Computed values

compound, space group, functional, result
SrCa3Au, P21/m, r2SCAN, states at Fermi level with spin-orbit coupling 0.78 per eV per atom
Sr3Pt4Ga7, C2/m, r2SCAN, states at Fermi level with spin-orbit coupling 0.34 per eV per atom
Mg2Ag3Au4, C2/m, r2SCAN, states at Fermi level with spin-orbit coupling 0.24 per eV per atom
LaAuAsO, P4/nmm, r2SCAN, states at Fermi level with spin-orbit coupling 0.58 per eV per atom
La8Sb3Te4S, R-3m, r2SCAN+rVV10, states at Fermi level with spin-orbit coupling 0.47 per eV per atom
AuNb2Te4, P3m1, r2SCAN+rVV10, states at Fermi level with spin-orbit coupling 0.52 per eV per atom
Ti5TaFe4, P4/mmm, r2SCAN, states at Fermi level with spin-orbit coupling 0.37 per eV per atom; cohesive energy with spin-orbit coupling 5.08 eV/atom
Ba2Pt2In, C2/c, r2SCAN, states at Fermi level with spin-orbit coupling 0.30 per eV per atom
LaCoIn2Te, P4/mmm, r2SCAN+rVV10, states at Fermi level with spin-orbit coupling 0.19 per eV per atom
Hf5TiRh4, P4/mmm, r2SCAN, states at Fermi level with spin-orbit coupling 0.63 per eV per atom; cohesive energy with spin-orbit coupling 6.31 eV/atom
NiIrZn, I4mm, r2SCAN, states at Fermi level with spin-orbit coupling 0.69 per eV per atom; cohesive energy with spin-orbit coupling 4.24 eV/atom
MnAuAl2, P4/mmm, r2SCAN, states at Fermi level with spin-orbit coupling 0.31 per eV per atom
Pt4AgB, C2/c, r2SCAN, states at Fermi level with spin-orbit coupling 0.39 per eV per atom
UCuSb2, P21/m, r2SCAN, states at Fermi level with spin-orbit coupling 0.39 per eV per atom
Ni4Ir3, I4/mmm, r2SCAN, states at Fermi level with spin-orbit coupling 1.13 per eV per atom; cohesive energy with spin-orbit coupling 5.30 eV/atom
Mn6RuIr, P4/m, r2SCAN, states at Fermi level with spin-orbit coupling 0.62 per eV per atom; cohesive energy with spin-orbit coupling 4.23 eV/atom
K2Hg7, P-3m1, r2SCAN, states at Fermi level with spin-orbit coupling 0.35 per eV per atom
Sr4Pt2Ag, Cm, r2SCAN, states at Fermi level with spin-orbit coupling 0.35 per eV per atom
Ba2Ge2Bi, P4/mbm, r2SCAN+rVV10, states at Fermi level with spin-orbit coupling 0.34 per eV per atom
Pd3Au2B, Immm, r2SCAN, states at Fermi level with spin-orbit coupling 0.31 per eV per atom
Ba2Mn3Bi2O2, I4/mmm, r2SCAN, states at Fermi level with spin-orbit coupling 0.08 per eV per atom
Ca2FeIr2, Immm, r2SCAN, states at Fermi level with spin-orbit coupling 0.77 per eV per atom; cohesive energy with spin-orbit coupling 4.66 eV/atom
Ca3Au5, P-62m, r2SCAN, states at Fermi level with spin-orbit coupling 0.31 per eV per atom
V2WTe6, C2/m, r2SCAN+rVV10, states at Fermi level with spin-orbit coupling 0.17 per eV per atom
Hf3Mn4P4, Immm, r2SCAN, states at Fermi level with spin-orbit coupling 0.55 per eV per atom; cohesive energy with spin-orbit coupling 4.96 eV/atom
BiGaTe2, R-3m, r2SCAN+rVV10, states at Fermi level with spin-orbit coupling 0.02 per eV per atom
Hf4N3S, P63/mmc, r2SCAN, states at Fermi level with spin-orbit coupling 0.36 per eV per atom; cohesive energy with spin-orbit coupling 6.92 eV/atom
Fe2RhPt2, C2/m, r2SCAN, states at Fermi level with spin-orbit coupling 0.63 per eV per atom; cohesive energy with spin-orbit coupling 5.19 eV/atom
La5Pt6In11, Cmmm, r2SCAN, states at Fermi level with spin-orbit coupling 0.24 per eV per atom
Hf6ZnSn2, P-62m, r2SCAN, states at Fermi level with spin-orbit coupling 0.70 per eV per atom
SnBi, Fmmm, r2SCAN+rVV10, states at Fermi level with spin-orbit coupling 0.49 per eV per atom
Ta2Cr, I4/mmm, r2SCAN, states at Fermi level with spin-orbit coupling 0.90 per eV per atom; cohesive energy with spin-orbit coupling 6.12 eV/atom